Simulation summary

Calculations on bcc Au with r2SCAN+rVV10 yield a density of states within about 0.2 eV of the Fermi energy of 0.271 states/eV per atom, an avg. Fermi velocity v_F of 14.72 10⁵ m/s and a total energy with respect to the face-centered cubic phase of 21.76 meV per atom.
Calculations on SiO2 [Fd-3m] (+2.4% uniaxial strain along [001], other dimensions held) with PET-OMAD-S (machine-learned potential) yield an energy difference ΔE with respect to the unstrained lattice of 5.529 meV per atom and a uniaxial stress σ (positive in tension) of 4.288 GPa.
Calculations on LaCuOS [#129] with PBE0 yield a computed band gap of 3.58 eV. In experiments on it, the band gap is 3.1 eV (ZrCuSiAs type, direct).
Calculations on Ca3Zr3In2C2 [#115] with revTPSS yield a density of states within about 0.2 eV of the Fermi energy of 0.350 states/eV per atom.
With rev-vdW-DF2, we obtain for Ag2PbBiI [#156] a G_VRH of 5.40 GPa, a Hill-averaged Young's modulus of 15.31 GPa, an elastic stiffness coefficient c11 of 43.12 GPa, an elastic stiffness coefficient c12 of 27.51 GPa, an elastic stiffness coefficient c13 of 26.03 GPa and an elastic stiffness coefficient c33 of 39.75 GPa.
Calculations on Na2ZnHfO4 [C2/m] (+2.4% shear strain between [010] and [100]) with PBEsol yield an avg. NN distance r_NN of 2.166 Å, a d_min(Zn–first shell) of 2.104 Å and a distance from Zn to its farthest first-shell neighbor of 2.276 Å.
Calculations on zinc-blende CdS (biaxially strained by -0.5% in the (110) plane) with PBE yield an energy difference ΔE with respect to the unstrained lattice of 0.405 meV per atom and a mean in-plane stress σ_∥ (positive = tensile) of -0.426 GPa.
Calculations on L12 NiPt3 [#221] with r2SCAN yield a density of states within about 0.4 eV of the Fermi energy of 1.201 states/eV per atom and a maximum site-projected spin moment of 1.066 μB.
Calculations on CoGe2 [#64] (biaxially strained by +0.5% in the (001) plane) with PET-MAD-S 1.6 (machine-learned potential) yield an energy difference ΔE with respect to the unstrained lattice of 0.477 meV per atom and a mean in-plane stress σ_∥ (positive = tensile) of 1.122 GPa.
Calculations on PbZrS2F2 [P4mm] with SevenNet-0 (machine-learned potential) yield a lowest zone-center optical phonon frequency (negative if imaginary) of 31.81 cm⁻¹.
Calculations on ordered PbHf0.5Zr0.5O3 [#107] with MACE-MPA-0 (machine-learned potential) (remark: without LO-TO splitting) yield a highest Γ-point phonon frequency of 767 cm⁻¹.
With SevenNet-0 (machine-learned potential), we obtain for Ti4CrFe2Pt [R3m] a K_0 of 194 GPa.
Calculations on Lu2Si2O7 [#227] with PBEsol yield a lowest zone-center optical phonon frequency (negative if imaginary) of 43.42 cm⁻¹, an average high-frequency dielectric constant of 4.119, a directionally averaged long-wavelength refractive index of 2.029 and a birefringence (n_e − n_o) of 0.000. Measurements on Lu2Si2O7 (C2/m) find a refractive index of 1.74 (Ce-doped).
Calculations on Sc4Mn7Al [#164] (-3% strain applied along the [11-20] axis) with PET-OMAD-S (machine-learned potential) yield an energy difference ΔE with respect to the unstrained lattice of 5.356 meV per atom and a uniaxial stress σ (positive in tension) of -4.191 GPa.
Calculations on Ti2GeSi3 [C2] (+0.75% shear strain between [100] and [010]) with PBE yield a density of states within about 0.2 eV of the Fermi energy of 0.377 states/eV per atom, an energy difference ΔE with respect to the unstrained lattice of 0.275 meV per atom and a shear stress τ of 0.798 GPa.
Calculations on Sc2Fe3Ga [#194] with PBE yield an E_f of -0.36 eV/atom.
With LDA, we obtain for WRuN2 [Pmm2] a density of states within about 0.2 eV of the Fermi energy of 0.541 states/eV per atom and an avg. Fermi velocity v_F of 3.113 10⁵ m/s.
With rev-vdW-DF2, we obtain for FeI2 [#164] (biaxially strained by +1% in the (0001) plane) a density of states within about 0.4 eV of the Fermi energy of 1.027 states/eV per atom, a maximum site-projected spin moment of 3.346 μB, an energy difference ΔE with respect to the unstrained lattice of 1.309 meV per atom and a mean in-plane stress σ_∥ (positive = tensile) of 0.642 GPa. As measured, unstrained FeI2 (CdI2 type, P-3m1) has an ordered moment of 3.7 μB (for Fe).
With PBE+U, we obtain for Cr3AsF12 [#229] a net magnetic moment μ of 0.19 μB per atom.
Calculations on YNbO4 [#4] (+2.25% [001] uniaxial strain, lateral dimensions fixed) with MACE-MPA-0 (machine-learned potential) yield an energy difference ΔE with respect to the unstrained lattice of 4.613 meV per atom and a uniaxial stress σ (positive in tension) of 5.255 GPa.
With PBEsol, we obtain for SnPb3S4 [#65] (P = 2 GPa) (remark: without LO-TO splitting) a highest Γ-point phonon frequency of 251 cm⁻¹.
With PBEsol, we obtain for AgPAsI [Pmm2] an average volume per atom of 22.7 Å³ per atom.
With revPBE, we obtain for InAlO3 [R3c] a m_h* (harmonic average over directions) of 2.684 m₀.
With PBE+SOC, we obtain for a two-dimensional (2D) nanosheet of Ta2CS2 a density of states within about 0.2 eV of the Fermi energy of 0.278 states/eV per atom.